| Formula | Case | Method | Remark | Result |
|---|---|---|---|---|
| Ru(cymene)(chd) adsorbed on Ru(10-11) | chd: 1,3-cyclohexadiene, cymene: p-cymene | rev-vdW-DF2 | this method missed its lab check | E_ads (negative if bound) -1.99 eV; ΔE_f (vs. Ru(s), CH4(g), H2(g)) 13.89 eV |
| ZrCl4 adsorbed on Si(110), with one H on each top Si atom | coverage 0.80 per nm², intact | HSE06-D3//r2SCAN+rVV10 | not checked against measurements | adsorption energy E_ads (negative = exothermic) -0.54 eV |
| Hf(OEt)4 adsorbed on α-cristobalite SiO2(101) with 4.9 single silanols per nm² | coverage 0.61 per nm², intact | ωB97M-V//r2SCAN+rVV10 | the same calculation in r2SCAN+rVV10 missed its lab check; counts from the monomer, though the vapour can be largely dimers; at best metastable, as a reacted form is lower in r2SCAN+rVV10 | adsorption energy E_ads (negative = exothermic) -1.53 eV |
| HNMe2 adsorbed on aminated monoclinic HfO2(001), with 3.8 bridging NH2 and 3.8 bridging OH per nm² | coverage 0.95 per nm², intact | r2SCAN+rVV10 | not checked against measurements; the surface is metastable, as it has a lower form | adsorption energy E_ads (negative = exothermic) -0.89 eV |
| ethylenediamine adsorbed on hydroxylated α-Al2O3(0001), with 15.3 bridging OH per nm² | coverage 0.73 per nm², intact | HSE06-D3//r2SCAN+rVV10 | not checked against measurements | adsorption energy E_ads (negative = exothermic) -0.89 eV |